Simulation summary

Ta<sub>2</sub>Re in No. 164; DFT (r2SCAN); net spin moment: 0.0 Bohr magnetons per atom
W2N3 in P63/mmc; DFT (r2SCAN); width of the energy window where the principal components of Re ε differ in sign: 0.00 eV; CIELAB chroma C*<sub>ab</sub>: 7; L*: 65; CIELAB a*: 2; CIELAB yellow-blue coordinate b*: -7; smallest principal value of ħω_p: 2.10 eV
CuPt-ordered Ga<sub>0.5</sub>Al<sub>0.5</sub>As; r2SCAN with independent particles and HSE06's gap, where absorption reaches 1 per μm; photon energy at which the absorption coefficient reaches 1 μm⁻¹: 1.75 eV
TmNiGe in No. 62; DFT (r2SCAN); V/N: 17 Å³ per atom